Computed values

Compound, Symmetry, Case, Functional, Result
orthorhombic K₂ZrP₂, "Ibam, No. 72", -, r2SCAN+rVV10, orientation-averaged dn/dp 23.97 10⁻³ per GPa; maximum stress-optic constant C 91.1 per TPa; maximum acousto-optical figure of merit n⁶p²/(ρv³) for longitudinal sound waves 62.42 10⁻¹⁵ s³/kg; maximum Brillouin figure of merit n⁷p²/(ρv) 2751.1 10⁻⁹ m² s/kg
monoclinic SrCa₂(O₂)₃, "C2, No. 5", -, r²SCAN, mean atomic volume 13.6 Å3/atom
orthorhombic LiZn₂Al, "Pmmn, No. 59", -, r²SCAN, density ρ 4.75 g/cc; energy above the lowest-energy combination of other phases 0 meV/atom; E_coh 2.19 eV atom⁻¹; electronic DOS g(E_F) 0.16 per eV per atom
tetragonal Ca₃PbF₄, "P4/mmm, No. 123", -, r2SCAN+rVV10, photon-energy span of the optically clear window above the lowest-lying plasmon mode 0.69 eV; photon-energy span of the hyperbolic band 2.13 eV; CIELAB chroma C*_ab 72; CIE 1976 lightness (L*) 79; colour coordinate a* -5; CIELAB yellow-blue coordinate b* 72
tetragonal Cs₂NbSCl₅, "I4mm, No. 107", -, "r2SCAN, of the electrons alone, at long wavelengths", linear birefringence 0.058; index of refraction 1.816
Pb2SnBrF5, Cm, -, r2SCAN+rVV10, density ρ 7.29 g/cc; energy above the lowest-energy combination of other phases -3 meV/atom
tetragonal K₃RhGe, "P4/nmm, No. 129", -, r²SCAN, mean atomic volume 43.8 Å3/atom
ZnAl₂O₄ spinel, -, -, r²SCAN, electronic dielectric constant 3.22; frequency of the lowest-lying optic mode at the zone centre 193 1/cm; wavenumber of the highest vibrational mode at the Brillouin zone center with TO–LO splitting 830 1/cm
trigonal Ba₄Sb₃Te₅F₇, "P3m1, No. 156", -, r2SCAN+rVV10, density ρ 5.67 g/cc; energy above the lowest-energy combination of other phases 32 meV/atom; E_coh 4.36 eV atom⁻¹
rhombohedral LuNbC₂, "R3̄m, No. 166", -, r²SCAN, E_form -0.68 eV atom⁻¹
tetragonal Sn₂OS, "P4/nmm, No. 129", -, optB86b-vdW, mean atomic volume 22.1 Å3/atom
monoclinic NaPa₃O₈, "Pm, No. 6", -, r2SCAN+rVV10, density ρ 9.47 g/cc; E_coh 7.32 eV atom⁻¹
trigonal KSrAu₂Sb₂, "P3̄m1, No. 164", -, r2SCAN+rVV10, E_form -0.73 eV atom⁻¹
triclinic KNaAl₂Si₂O₈, "P1, No. 1", -, r²SCAN, mean atomic volume 13.6 Å3/atom
Heusler Co₂FeGa, -, -, GGA-PBEsol, "phonon contribution to the resistivity at T = 300 K along the best-conducting axis 6.09 μΩ·cm; average phonon-limited current spin polarization 89 %; unsigned mean current spin polarisation with phonon scattering alone 89 %; phonon-limited current spin polarization P, maximized over direction 89 %"
monoclinic Sm₂SiO₄Te, "P2₁/c, No. 14", -, r²SCAN, "LTC in the direction of easiest heat flow at 300 K from the phonon Boltzmann equation at the r2SCAN level 2.39 W/(m K); MFP below which phonons contribute 50% of κ_lat at 300 K (r²SCAN, BTE) 32.5 nm; isotopically pure average lattice thermal conductivity at 300 K (r2SCAN, BTE) 1.99 W/(m K); r2SCAN BTE 4ph share of heat-carrying phonon scattering at T = 300 K 9 %"
cubic MgCu₄Sn, "F4̄3m, No. 216", -, r²SCAN, calculated E_g 0.00 eV
rhombohedral MgPt(BO₃)₂, "R3̄, No. 148", -, r²SCAN, mean atomic volume 9.2 Å3/atom
monoclinic LaAg(IO₃)₄, "Cc, No. 9", -, r2SCAN+D4, calculated E_g 2.89 eV
trigonal TaO₂F, "P3₁21, No. 152", -, r²SCAN, mean atomic volume 15.0 Å3/atom
cubic Na₆MgCH₄Cl₈, "F4̄3m, No. 216", -, G0W0@r2SCAN, calculated direct QP gap (G₀W₀+SOC) 8.46 eV; smallest vertical gap minus band gap by single-shot GW including spin-orbit effects 0.04 eV
trigonal Li₅Al₆H₄, "P3̄m1, No. 164", -, r2SCAN+rVV10, E_form -0.25 eV atom⁻¹
orthorhombic Ba₃YSb₂O₉, "Immm, No. 71", "gap: G0W0, wavelength: 285, thickness: 500", G0W0@r2SCAN, calculated G₀W₀ quasiparticle gap to which the spectrum is aligned 3.44 eV; bandgap calculated with G0W0 3.44 eV
monoclinic LiAlH₄, "P2₁/c, No. 14", -, HSE06, calculated E_g 4.71 eV
tetragonal Mg₂IrH₅, "I4mm, No. 107", -, r²SCAN, E_form -0.43 eV atom⁻¹
monoclinic NaGeNbO₅, "Cc, No. 9", -, r²SCAN, E_form -2.40 eV atom⁻¹
hexagonal KSrAs, "P6̄m2, No. 187", -, HSE06, calculated E_g 0.19 eV
monoclinic RbNbOI₄, "C2, No. 5", -, "r2SCAN, averaged at 300 K", average effective mass of holes 1.09 m_e
kyawthuite (BiSbO₄), -, -, r²SCAN, density ρ 8.31 g/cc; energy above the lowest-energy combination of other phases -73 meV/atom; E_coh 4.21 eV atom⁻¹
rhombohedral Sr₃YS₄, "R3̄m, No. 166", -, r²SCAN, density ρ 3.90 g/cc; energy above the lowest-energy combination of other phases 28 meV/atom; E_coh 5.05 eV atom⁻¹; electronic DOS g(E_F) 0.18 per eV per atom
rhombohedral Ca₂HfTaN₄, "R3̄m, No. 166", -, derived from r2SCAN and from Eliashberg theory (on PBEsol's linear response), superconducting thermodynamic critical field B_c at T = 0 K 73 mT
tetragonal AcBiTe, "P4/nmm, No. 129", -, "r2SCAN, from the optical spectrum", "ω_p,intra 4.35 eV"